{"formula": "GaN", "case": "S-for-N substitution complexed with interstitial N, ground-state structure at each charge state q", "xc": "HSE06 hybrid DFT", "remark": "not checked against measurements", "relaxation volume (charge 0) [Å³]": 20.5, "slope of the formation energy with tensile biaxial strain in the (001) plane (charge 0) [meV/%]": -405, "slope of the formation energy with tensile strain under uniaxial stress along [100] (charge 0, minimum over orientations) [meV/%]": -182, "slope of the formation energy with tensile strain under uniaxial stress along [100] (charge 0, maximum over orientations) [meV/%]": -49}
{"formula": "monoclinic HfO₂", "case": "Nb-for-Hf substitution complexed with a vacancy on the O sublattice, ground-state structure at each charge state q", "xc": "DD-r2SCAN", "remark": "not checked against measurements", "relaxation volume (charge 0) [Å³]": -2.5}
{"formula": "4H-SiC", "sg": "P63mc", "case": "interstitial C next to interstitial F, in its lowest form at each charge", "xc": "r2SCAN meta-GGA", "remark": "the spin is unsure; not checked against measurements", "relaxation volume (charge -1, Fermi level at the valence band top) [Å³]": 17.8, "relaxation volume (charge -1, Fermi level at the conduction band bottom) [Å³]": 17.4, "slope of the formation energy with tensile biaxial strain in the (001) plane (charge -1, Fermi level at the valence band top) [meV/%]": -476, "slope of the formation energy with tensile strain under uniaxial stress along [100] (charge -1, Fermi level at the valence band top, minimum over orientations) [meV/%]": -295, "slope of the formation energy with tensile strain under uniaxial stress along [100] (charge -1, Fermi level at the valence band top, maximum over orientations) [meV/%]": -139}